Simulation summary

1. RuPt₄ [#129]: DFT (r2SCAN) modulus of rigidity 83 GPa, E 228 GPa
2. AlZr₂Ti₂TaN₆ [#12]: DFT (r2SCAN) modulus of rigidity 156 GPa, E 394 GPa
3. K₃Y₃AgMgGaSe₃S₆ [#1]: DFT (r2SCAN) modulus of rigidity 23 GPa, E 60 GPa
4. PdHfS2 [P3m1]: DFT (r2SCAN) modulus of rigidity 26 GPa, E 73 GPa
5. V₁₆N₁₇ [#187]: DFT (r2SCAN) modulus of rigidity 262 GPa, E 629 GPa
6. Rb₂Sn₂O₃ [#166]: r2SCAN+rVV10 modulus of rigidity 24 GPa, E 59 GPa
7. Li₇Ba₆Cu₃MgGe₄Si₂S₂₄ [#1]: DFT (r2SCAN) modulus of rigidity 25 GPa, E 64 GPa
8. Mn₇Pt₂I₁₄ [#147]: r2SCAN+U+rVV10 modulus of rigidity 8 GPa, E 21 GPa